{"formula": "HF* + * → F* + H* on Si-terminated CoSi2(111), with * a surface site", "xc": "rev-vdW-DF2", "F-H bond length in the transition state (breaking bond) [angstrom]": 1.13, "imaginary frequency of the transition state (magnitude, rigid slab) [cm^-1]": 695, "net Bader charge on the adsorbate in the activated complex [e]": -0.33, "zero-point vibrational energy correction to the forward reaction barrier [eV]": -0.12}
{"formula": "reaction HF* + O* → OH* + F* on Si-terminated tetragonal WSi2(112)", "xc": "rev-vdW-DF2", "remark": "the saddle is mainly another motion than the bond's breaking", "F-H bond length in the transition state (breaking bond) [angstrom]": 0.96, "dTS(H-O), forming bond [angstrom]": 1.62, "imaginary frequency of the transition state (magnitude, rigid slab) [cm^-1]": 26, "net Bader charge on the adsorbate in the activated complex [e]": -1.67, "zero-point vibrational energy correction to the forward reaction barrier [eV]": 0.03}
{"formula": "the reaction HF* → F* + H* on Si-terminated NiSi2(111)", "xc": "rev-vdW-DF2", "F-H bond length in the transition state (breaking bond) [angstrom]": 1.17, "imaginary frequency of the transition state (magnitude, rigid slab) [cm^-1]": 856, "net Bader charge on the adsorbate in the activated complex [e]": -0.36, "zero-point vibrational energy correction to the forward reaction barrier [eV]": -0.13}
{"formula": "HF* + * → F* + H* on W(110), with * a surface site", "xc": "rev-vdW-DF2", "F-H bond length in the transition state (breaking bond) [angstrom]": 1.15, "imaginary frequency of the transition state (magnitude, rigid slab) [cm^-1]": 862, "net Bader charge on the adsorbate in the activated complex [e]": -0.41, "zero-point vibrational energy correction to the forward reaction barrier [eV]": -0.11}
{"formula": "reaction HF* + O* → OH* + F* on Ru(0001)", "xc": "rev-vdW-DF2", "F-H bond length in the transition state (breaking bond) [angstrom]": 1.18, "dTS(H-O), forming bond [angstrom]": 1.22, "imaginary frequency of the transition state (magnitude, rigid slab) [cm^-1]": 719, "net Bader charge on the adsorbate in the activated complex [e]": -1.04, "zero-point vibrational energy correction to the forward reaction barrier [eV]": -0.06}